DFT results

HSE predicts that the aluminum–chlorine complex (Al_Zr–Cl_O) in monoclinic ZrO2 (space group P21/c) (charge +1, spin 1/2, on the O site with 3 Zr at a mean 2.09 Å, about C1 symmetry, nucleus: Zr with 7 O at 2.01 to 2.41 Å, 2.17 Å from the atom with the most spin) (remark: this charge is never the stable one; the isotropic part lacks core polarization) has an axial ⁹¹Zr hyperfine coupling b (A∥ = a + 2b) of -0.44 MHz. HSE predicts that a tantalum substitutional on hafnium (Ta_Hf) in hafnium zirconium oxide (HfZrO4) (space group Pc) (polar orthorhombic phase, Hf and Zr in alternate (001) planes, charge 0, spin 1/2, about C1 symmetry, nucleus: Zr with 7 O at 2.04 to 2.26 Å, 3.46 Å from the atom with the most spin) (remark: hardly checked against measurements for such a metal; the isotropic part lacks core polarization) has an axial ⁹¹Zr hyperfine coupling b (A∥ = a + 2b) of -0.38 MHz.